Within DFT-r2SCAN, Ti5Si2O (space group No. 62) is found to have a volume of 14.0 Å³ per atom.
Within DFT-HSE06, Na17Nd11Bi8O36 (space group No. 8) (remark: 4f levels left out) is found to have a calculated energy band gap of 1.32 eV.
Within r2SCAN+rVV10, Cu2SnPS4F (space group No. 4) is found to have an E_f of -0.71 eV/atom.
Within DFT-r2SCAN, ScRh2As2 (space group No. 139) is found to have a volume of 16.6 Å³ per atom.
Within DFT-r2SCAN, the (10-12) surface plane of Cr2GeB (space group No. 194) is found to have an E_surf of 1.72 J m-2.
PrZrCl7 (space group P-1) was studied in r2SCAN+rVV10, where its volume equals 28.8 Å³ per atom.
Y6As5S (space group No. 151) was studied in r2SCAN+rVV10, where its volume equals 23.9 Å³ per atom.
Within r2SCAN+U, ScMoO4 (space group No. 60) is found to have an E(lowest collinear) − E(spin spiral) of 0.0 meV per magnetic atom, a relative reduction in the energy cost of a spin twist due to competing magnetic couplings of 0.00 %, a canting angle from collinear alignment of the spin spiral's closest spins that rotate relative to each other of 0.00 ° and a turn angle per unit length of the magnetic spiral of 0 ° per nm.
Ag2CuSeO4 (space group Fmmm) was studied in r2SCAN+rVV10, where its volume equals 13.4 Å³ per atom.
Within PBEsol+DMFT at 600 K with a fixed double counting, Fe3Ga2Te6 (space group No. 164) (double counting: fixed, bands: pbesol, kelvin: 600) is found to have a relative DMFT spectral weight of the magnetic ions at the poorer gap edge (taken as 0 for no gap or a gap set by a wide band) of 0.00 % and an average long-lived magnetic moment of the Fe atoms from DMFT of 2.88 μ_B.
Zr2Fe2Sn (space group P4/mbm) was studied in DFT-r2SCAN, where its net magnetization equals 0.73 Bohr magnetons per atom.
Within DFT-r2SCAN, Ca2Pd2O5 (space group No. 14) is found to have an E_f of -1.74 eV/atom.
Cs2NaLuAl2V8Si14O46 (space group No. 1) was studied in r2SCAN+U+rVV10 (remark: the magnetic order is undecided), where its maximum on-site magnetic moment equals 1.55 μ_B, its magnetisation μ_0M equals 0.04 T and its energy of the lowest non-ferromagnetic order relative to the ferromagnetic state equals -8 meV per magnetic atom.
Rb3Ba5Ni4Ir4O24 (space group No. 187) was studied in DFT-r2SCAN (remark: the magnetic order is undecided), where its net magnetization equals 0.00 Bohr magnetons per atom.
Within r2SCAN+rVV10, TaNbSb2 (space group No. 12) is found to have an E_f of -0.25 eV/atom.
Within DFT-r2SCAN, LaMg2GaO5 (space group No. 2) is found to have a mass density of 5.62 g/cm³, a decomposition energy ΔE_d (compound minus competing phases) of 78 meV per atom and an energy of cohesion of 5.60 eV/atom.
Ba4La2HfTi5H6O12 (space group No. 164) was studied in DFT-r2SCAN, where its mass density equals 6.03 g/cm³, its decomposition energy ΔE_d (compound minus competing phases) equals 71 meV per atom, its energy of cohesion equals 5.62 eV/atom and its DOS(E_F) equals 0.13 per eV per atom.
Within DFT-r2SCAN, CuGaSi2 (space group No. 65) is found to have a volume of 17.2 Å³ per atom.
Within DFT-r2SCAN, Au2RuO3 (space group No. 6) is found to have a mass density of 10.43 g/cm³, a decomposition energy ΔE_d (compound minus competing phases) of 48 meV per atom, an energy of cohesion of 4.20 eV/atom and a DOS(E_F) of 0.27 per eV per atom.
As measured, IrN2 (P21/c) has a bulk modulus of 428 GPa. pyrite-type iridium dinitride was studied in DFT-r2SCAN, where its bulk modulus equals 329 GPa.
PdScTe3 (space group No. 166) was studied in r2SCAN+rVV10, where its mass density equals 6.64 g/cm³, its decomposition energy ΔE_d (compound minus competing phases) equals 34 meV per atom, its energy of cohesion equals 4.10 eV/atom and its DOS(E_F) equals 0.25 per eV per atom.
MnSnS2 (space group No. 164) was studied in r2SCAN+rVV10, where its maximum on-site magnetic moment equals 4.32 μ_B, its magnetisation μ_0M equals 0.00 T, its magnitude of the spin polarisation of the Fermi-level density of states equals 0.00 % and its energy of the lowest non-ferromagnetic order relative to the ferromagnetic state equals -33 meV per magnetic atom.
Bi2Zn2Mn3In4Te8 (space group No. 25) was studied in r2SCAN+rVV10, where its calculated energy band gap equals 0.41 eV.
CoGaSe3 (space group No. 164) was studied in r2SCAN+rVV10, where its mass density equals 5.94 g/cm³, its energy of cohesion equals 3.69 eV/atom and its DOS(E_F) equals 0.226 per eV per atom.
Within DFT-r2SCAN, the (11-20) surface of Ni8Be3AlSi4 (space group R3) (no spin) is found to have an E_surf of 2.20 J m-2.
Within DFT-r2SCAN, the (101) surface plane of Sc6Hf2H15 (space group No. 44) is found to have an E_surf of 1.02 J m-2.
Nb5Co4Ge (space group No. 12) was studied in DFT-r2SCAN, where its net magnetization equals 0.06 Bohr magnetons per atom.
SnS3 (space group No. 2) was studied in r2SCAN+rVV10, where its net magnetization equals 0.00 Bohr magnetons per atom.
Within r2SCAN+U+rVV10, MnFe6In4AlO18 (space group No. 1) is found to have an energy gain ΔE of the lowest spin order identified, collinear or noncollinear, vs. the candidate's own order of 0.0 meV per magnetic atom, a stabilisation energy of non-collinear magnetic order at fixed crystal structure of 0.0 meV per magnetic atom, a stabilisation energy of non-collinear magnetic order with respect to the lowest-energy collinear order of 0.0 meV per magnetic atom, an energy lowering from the most stable planar or collinear to a non-coplanar spin structure of 0.0 meV per magnetic atom, a stabilization energy of the lowest collinear or noncollinear state relative to the ferromagnet of 79 meV per magnetic atom and a magnetisation with non-collinear order allowed of 0.00 T.
Cd3InCr8AsSe3S12 (space group No. 6) was studied in DFT-r2SCAN, where its E_f equals -0.92 eV/atom.
NiAs-type chromium monoselenide was studied in r2SCAN+rVV10, where its E_f equals -0.68 eV/atom.
Within DFT-r2SCAN, MnVO3-II is found to have an E_f of -2.35 eV/atom.